## cubic SrVO3 in Pm-3m, no spin
LDA (VWN) results
remark: doubtful: it includes the strain energy of another functional's geometry
energy difference E − E$_{FM}$ (reference initialized as FM): -0.95 meV per V atom

## VHfS$_4$ in P-6m2, no. 187, ↑↓↑↓ spin stacking of (0001) planes
vdW-DF-C09 results
remark: doubtful: it includes the strain energy of another functional's geometry
energy difference E − E$_{FM}$ (reference initialized as FM): 0.13 meV per V atom

## Li2VSe2 in P-4m2, spins alternating (110) planes
LAK results
remark: doubtful: it includes the strain energy of another functional's geometry
energy difference E − E$_{FM}$ (reference initialized as FM): 278.8 meV per V atom

## VTaO$_4$ in P-42$_1$m, no. 113, spin polarization neglected
PBE results
remark: doubtful: it includes the strain energy of another functional's geometry
energy difference E − E$_{FM}$ (reference initialized as FM): 536.5 meV per V atom

## VTa$_2$O$_6$ in P4$_2$/mnm, no. 136, spin polarization neglected
LDA (VWN) results
remark: doubtful: it includes the strain energy of another functional's geometry
energy difference E − E$_{FM}$ (reference initialized as FM): 197.7 meV per V atom

## AlV$_3$ in Pm-3n, no. 223, ↑↓↑↓ spin stacking of (111) planes
PBEsol results
remark: doubtful: it includes the strain energy of another functional's geometry
energy difference E − E$_{FM}$ (reference initialized as FM): -5.34 meV per V atom

## V$_2$SrC$_2$ in P4mm, no. 99, spin polarization neglected
RPBE results
remark: doubtful: it includes the strain energy of another functional's geometry
energy difference E − E$_{FM}$ (reference initialized as FM): 4.92 meV per V atom

## cubic perovskite VPbO$_3$, spin polarization neglected
r2SCAN results
remark: doubtful: it includes the strain energy of another functional's geometry
energy difference E − E$_{FM}$ (reference initialized as FM): 122.2 meV per V atom